{"compound": "B2PSb", "space_group": "Pmc21", "method": "AFQMC", "E_coh per atom [eV atom⁻¹]": 4.595}
{"compound": "F₂KLi", "space_group": "C2/m", "method": "AFQMC", "E_coh per atom [eV atom⁻¹]": 4.021}
{"compound": "cadmium cyanamide", "space_group": "R-3m", "method": "AFQMC", "E_coh per atom [eV atom⁻¹]": 4.520}
{"compound": "Li5PS", "space_group": "P4/mmm", "method": "AFQMC", "E_coh per atom [eV atom⁻¹]": 3.181}
{"compound": "silicon mononitride", "space_group": "Pnnm", "method": "AFQMC", "E_coh per atom [eV atom⁻¹]": 5.780}
{"compound": "ClSbSe", "space_group": "P3m1", "method": "AFQMC", "E_coh per atom [eV atom⁻¹]": 2.816}
{"compound": "ClCsHRb", "space_group": "R3m", "method": "AFQMC", "E_coh per atom [eV atom⁻¹]": 2.562}
{"compound": "silicon carbide", "space_group": "Imm2", "method": "AFQMC", "E_coh per atom [eV atom⁻¹]": 5.945, "experimental value": "SiC (phase not stated): cohesive energy = 1230 kJ/mol (298 K, enthalpy of atomization at 25 C)"}
{"compound": "CdMgO₂", "space_group": "R-3m", "method": "AFQMC", "E_coh per atom [eV atom⁻¹]": 4.143}
{"compound": "AuI", "space_group": "Cmme", "method": "AFQMC", "E_coh per atom [eV atom⁻¹]": 2.511, "experimental value": "AuI (P42/ncm): cohesive energy = 117.4 kcal/mol, or 2.545 eV per atom (298 K)"}
{"compound": "cesium nitrite", "space_group": "Imm2", "method": "AFQMC", "E_coh per atom [eV atom⁻¹]": 3.711}
{"compound": "magnesium tin nitride", "space_group": "I-42d", "method": "AFQMC", "E_coh per atom [eV atom⁻¹]": 4.172}
{"compound": "β-strontium bromide", "method": "AFQMC", "E_coh per atom [eV atom⁻¹]": 3.922, "experimental value": "SrBr2 (P4/n): cohesive energy = 263.6 kcal/mol"}
{"compound": "CaH₆Mg₂", "space_group": "P4/mmm", "method": "AFQMC", "E_coh per atom [eV atom⁻¹]": 2.505}
{"compound": "lithium aluminum oxide", "space_group": "I-42d", "method": "AFQMC", "E_coh per atom [eV atom⁻¹]": 5.681}
{"compound": "Ga₂GeMgN₄", "space_group": "I-42m", "method": "AFQMC", "E_coh per atom [eV atom⁻¹]": 4.544}
{"compound": "BrCaHO", "space_group": "P6₃mc", "method": "AFQMC", "E_coh per atom [eV atom⁻¹]": 4.273}
{"compound": "KNaZn2P2", "space_group": "P4mm", "method": "AFQMC", "E_coh per atom [eV atom⁻¹]": 2.445}
{"compound": "tetradymite (Bi₂STe₂)", "space_group": "R-3m", "method": "AFQMC", "E_coh per atom [eV atom⁻¹]": 2.950}
{"compound": "zinc-blende BeSe", "space_group": "F-43m", "method": "AFQMC", "E_coh per atom [eV atom⁻¹]": 4.084, "experimental value": "cohesive energy = 725 kJ/mol (heats of formation)"}
{"compound": "CsLiO₂Zn", "space_group": "I-4m2", "method": "AFQMC", "E_coh per atom [eV atom⁻¹]": 3.571}
{"compound": "beryllium acetylide", "space_group": "P4₂/mnm", "method": "AFQMC", "E_coh per atom [eV atom⁻¹]": 5.470}
{"compound": "AgH₂N", "space_group": "P-42₁m", "method": "AFQMC", "E_coh per atom [eV atom⁻¹]": 2.874}
{"compound": "Be₄OSe₃", "space_group": "Amm2", "method": "AFQMC", "E_coh per atom [eV atom⁻¹]": 4.285}
{"compound": "AsBrSe", "space_group": "P2₁/m", "method": "AFQMC", "E_coh per atom [eV atom⁻¹]": 2.611}